compound & symmetry & system & theory & average N–N bond length over 2 bonds to the defect N [angstrom] & average distance between the defect O atom and 2 neighboring B atoms [angstrom] \\
\hline
h-boron nitride & P6$_{3}$/mmc, #194 & nitrogen on the boron site next to oxygen at the nitrogen position, experimental lattice parameters, charge state +1, Cs symmetry & PBEsol & 1.325 & 1.387 \\